Simulation summary

RPBE//rev-vdW-DF2 gives IrF₆* → IrF₅* + F* on Ir(211) already carrying 3.7 × 10¹⁴ B adatoms/cm² (lateral cell area: 1.09 nm²) (remark: further bonds break past the saddle) a transition-state energy relative to the adsorbed reactant of 0.04 eV and an Ea,app (from the gas-phase reactant) of -3.05 eV.
RPBE//rev-vdW-DF2 predicts that HCOOH(ads) → CHOH(ads) + O(ads) on Rh(211) at a CH₂CHCH₂ precoverage of 2.8 nm⁻² (lateral cell area: 1.07 nm²) (remark: the barrier may be too high, as the path starts above the reactants' lowest state; the layer rearranges into a higher form than its reference, and a lower one may exist; the reactant is unbound in this method, so this means little) has a transition-state energy relative to the adsorbed reactant of 1.55 eV.
RPBE//rev-vdW-DF2 gives NH₃(ads) → NH₂(ads) + H(ads) on Ru(101̄5) at a NH precoverage of 8.9 nm⁻² (lateral cell area: 1.35 nm²) a transition-state energy relative to the adsorbed reactant of 1.31 eV, an Ea,rev (from separately adsorbed products) of 1.59 eV, an Ea,app (from the gas-phase reactant) of 1.31 eV and a change in transition-state energy from the clean surface, with both energies relative to the gas of 1.22 eV.
r²SCAN+rVV10//rev-vdW-DF2 gives the reaction MoO2(acac)2* → MoO2(CH3C(O)CHC(CH2)O)(acac)* + H* on Mo(111) (acac: acetylacetonate) (remark: the same calculation in rev-vdW-DF2 missed its lab check) a transition-state energy relative to the adsorbed reactant of 0.31 eV and an Ea,app (from the gas-phase reactant) of -7.51 eV.